When the (0001) face of Zr2CuZn6 (P-3m1, No. 164) (11.0 Å thin film) is calculated with DFT-HSE06 (remark: doubtful: it includes the strain energy of another functional's geometry), the surface energy is 1.20 J/m².

When Zr4Pt2NiPd (Pm, No. 6) is calculated with LAK (remark: doubtful: it includes the strain energy of another functional's geometry), the energy of mixing from Zr2PtPd and Zr2PtNi in the Pmn21 structure is 0.702 meV/atom.

When a neutral gallium-on-aluminum antisite defect (Ga_Al) (site 1 of 2) in GaAl3Sb4 (Pmm2, No. 25) (32-atom cell, chemical potentials of the pure elements) is calculated with DFT-PBEsol, the defect formation energy is 0.01 eV.

We ran DFT (LDA) on the (10-10) face of Ta2NiAl3 (P6_3/mmc, No. 194) (8.8 Å thin film) (remark: doubtful: it includes the strain energy of another functional's geometry) and found that its surface energy is 2.60 J/m².

We ran SOGGA on P substituting for S (6-fold site) in RbKAu2S2 (Amm2) (1 in 8) (remark: doubtful: it relaxed to a cell whose proportions differ from the given one's by over 8%) and found that its net spin moment of the cell is 0.999 μB and its largest spin moment on one atom is 0.240 μB.

We ran DFT-PBEsol on Nb2Mn3Ge (P63/mmc) and found that its net moment is 0.46 μB per atom.

When the (100) face of AcBr2I (Cmcm, No. 63) (9.6 Å thin film) is calculated with DFT-PBEsol, the ionization potential is 5.86 eV.

When the (100) face of Cs2PbBr4 (C2/m, No. 12) (12.5 Å thin film) is calculated with TASK, the electron affinity is 1.15 eV.